First-principles data

Within r2SCAN with semicore states, an O atom (bonded to 2 In and 2 Zn at 1.99 to 2.22 Å) in a-InGaZnO<sub>4</sub> (quenched sample no. 4, free of defects) (remark: such values missed their lab check; a learned potential made the glass) is found to have a C_Q (e²qQ/h) of ¹⁷O of 1.86 MHz.